Simulation summary

1. BeZn₂S₂Se(010) surface (Imm2), thickness t = 11.1 Å: PBE0@PBE theoretical band gap 4.42 eV
2. WMo₃Co₄ (P6̄m2): DFT-PBE lattice constant a 2.701 Å, lattice constant c 16.87 Å
3. Ru3Co4 (C2/m), (100) surface, 12.4 Å film: DFT (LDA) mean distance to the nearest neighbour 2.415 Å, distance between the film's outermost nuclei 11.49 Å, shortest distance between two atoms 2.357 Å
4. lead(II) selenide, (001)-cut slab, thickness ≈ 9 Å, Mg substituted for the outermost Pb: WC ionization potential 4.99 eV
5. chromium silicon telluride (R3̄), two-dimensional structure, 1L nanosheet: DFT-r2SCAN ionization potential 5.09 eV
6. SnSiO4, (100) film, about 9 Å thick (on the ordered crystal's own axes), with Se for the outermost O: HSE06@PBE theoretical smallest direct gap 0.912 eV
7. Sn2S3Se (P2/m), Cl substituting for Se, 1 in 4: PBE+D3 (remark: doubtful: it includes the strain energy of another functional's geometry) substitution energy -0.75 eV
8. Si₆Ge₅C (Cm), P incorporated on the Ge sublattice (P_Ge) (site 1 of 3), with 20% phosphorus: DFT-r2SCAN lattice constant a 6.437 Å, lattice constant b 11.17 Å, lattice constant c 6.452 Å, mean distance from the doped site to its 4 nearest neighbours 2.296 Å, change in volume per atom -3.207 %
9. CdZnCl₄ (C2/m), two-dimensional structure, 2-layer-thick film: PBE+D3(BJ) cleavage energy 0.20 J/m²
10. A15 Nb3Sn (Pm-3n), Sb substituting for Sn, 12.5% Sb: DFT-PBE (remark: doubtful) density of states within about 0.4 eV of the Fermi level 1.020 states/eV per atom
11. CuAl₆ (C2/m), neutral Cu on the Al site (Cu_Al) (site 3 of 3), 35-site supercell, μ_Al at the Al-rich limit: DFT-PBE (remark: doubtful: it includes the strain energy of another functional's geometry) defect formation energy 0.01 eV
12. MnP2O6 (P-31m): MACE-MPA-0 (machine-learned potential) shear modulus (Hill average) 89.36 GPa, Young's modulus (Hill average) 225.8 GPa, elastic constant C11 369.9 GPa, elastic constant C12 113.2 GPa, elastic constant C13 62.99 GPa, elastic constant C33 252.6 GPa
13. rock-salt tantalum monocarbide (Fm3̄m), vanadium incorporated on the Ta sublattice, substituted fraction x = 1/16: DFT-PBEsol lattice constant a 4.428 Å, mean distance from the doped site to its 6 nearest neighbours 2.183 Å, change in volume per atom -1.005 %
14. RuCo5Al6 (P4/mmm), Fe substituting for Co (site 1 of 3), 1 in 10: DFT-PBE density of states within about 0.4 eV of the Fermi level 0.450 states/eV per atom
15. CoFe, (010)-cut slab, approximately 12 Å thick, {110} in cubic notation, with manganese replacing the outermost iron: DFT (LDA) theoretical band gap 0.00 eV
16. HfZrCrN₃ (I4mm): PET-OMat-S (machine-learned potential) bulk modulus 232 GPa